1. Zn2Cu3S4 in Pm, monoclinic, element: Cu, temperature: 600, vacancies: 0: PET-MAD, by classical dynamics log10 D*(Cu) at 600 K (value or upper limit, perfect crystal, universal-potential MD) -5.96 cm²/s, activation energy of copper self-diffusion in the pristine crystal from universal-potential molecular dynamics 0.29 eV
2. Sc2CuTlSe4 in R3m, rhombohedral, element: Cu, temperature: 600, vacancies: 0: PET-MAD, by classical dynamics (remark: an upper limit) log10 D*(Cu) at 600 K (value or upper limit, perfect crystal, universal-potential MD) -5.85 cm²/s, decimal logarithm of the perfect-crystal copper-ion conductivity at 600 K (universal-potential molecular dynamics, estimate or upper limit) -1.35 S/cm
3. Cu7Cs2Se6 in R32, rhombohedral, element: Cu, temperature: 600, vacancies: 0: PET-MAD, by classical dynamics (remark: an upper limit) log10 D*(Cu) at 600 K (value or upper limit, perfect crystal, universal-potential MD) -7.72 cm²/s